Calculated properties

crystal & symmetry & functional & result \\
\hline
silver tin selenide Ag₂Sn₃Se₆ & C2/m & r2SCAN meta-GGA & Ag 4d projected DOS at the Fermi level (states/eV per Ag atom) 0.049; Sn 5s projected DOS at the Fermi level (states/eV per Sn atom) 0.26; Sn 5p projected DOS at the Fermi level (states/eV per Sn atom) 0.046; Se 4p projected DOS at the Fermi level (states/eV per Se atom) 0.26 \\
Tl₂Cr₂TeS₆ & C2/m & r2SCAN meta-GGA & conduction-band density-of-states effective mass 0.86 m_0; effective density of states at the conduction band edge at 300 K 2e+19 per cm³; gap to the next-higher conduction band in the same spin channel 0.09 eV; energy separation to the opposite-spin conduction band minimum 0.23 eV; mh 0.82 m_0; m*_DOS,h 1.0 m_0 \\